solid Zr(C6H6NO)2(NMe2)2 (C6H6NO has SMILES Cc1cccc([O-])n1), hypothetical molecular crystal, P-1, primitive cell containing 2 f.u., structure prototype: the Ti analog by rev-vdW-DF2 → average Zr–O bond length 2.170 Å, average Zr–N bond length 2.224 Å, shortest non-bonded C...H distance between molecules 2.52 Å, shortest non-bonded O...H distance between molecules 2.35 Å, nearest H–H distance between neighbouring molecules 2.28 Å
solid Zr(C11H19O4)2(OtBu)2 (C11H19O4 has SMILES CC(C)(C)OC(=O)C=C([O-])OC(C)(C)C), ordered model of a disordered molecular solid, P-1 symmetry, primitive-cell Z = 4 by rev-vdW-DF2 → average Zr–O bond length 2.100 Å, shortest non-bonded C...H distance between molecules 2.70 Å, nearest H–H distance between neighbouring molecules 2.15 Å, shortest non-bonded O...H distance between molecules 2.46 Å
solid Zr(C11H19O4)2(NEt2)2 (C11H19O4 has SMILES CC(C)(C)OC(=O)C=C([O-])OC(C)(C)C), hypothetical P-1 molecular crystal with the packing of its Hf counterpart, primitive cell with Z = 4, disorder represented by an ordered model by rev-vdW-DF2 → average Zr–O bond length 2.182 Å, average Zr–N bond length 2.081 Å, shortest non-bonded O...H distance between molecules 2.32 Å, shortest non-bonded C...H distance between molecules 2.64 Å, nearest H–H distance between neighbouring molecules 2.18 Å
solid Zr(C9H18NO)3(NMe2) (C9H18NO has SMILES CC(C)(C)N=C([O-])C(C)(C)C), ordered model of a disordered molecular solid, P21/c symmetry, primitive-cell Z = 4 by rev-vdW-DF2 → average Zr–O bond length 2.120 Å, average Zr–N bond length 2.235 Å, nearest H–H distance between neighbouring molecules 2.15 Å, shortest non-bonded C...H distance between molecules 2.82 Å, nearest C–C distance between neighbouring molecules 3.49 Å
solid Zr(C12H26N2O2)(OiPr)2 (C12H26N2O2 has SMILES CN(CCN(C)CC(C)(C)[O-])CC(C)(C)[O-]), molecular crystal, space group P-1, 2 formula units per primitive cell, hypothetical packing copied from the Ti analogue by rev-vdW-DF2 → average Zr–O bond length 2.022 Å, average Zr–N bond length 2.468 Å, nearest H–H distance between neighbouring molecules 2.20 Å, shortest non-bonded C...H distance between molecules 2.87 Å, nearest C–C distance between neighbouring molecules 3.59 Å